Simulation summary

Crystal & Symmetry & Functional & Mean atomic volume [Å^3/atom] \\
\hline
AuCu3Sn4 & P2/m & SevenNet-0 (machine-learned potential) & 20.4 \\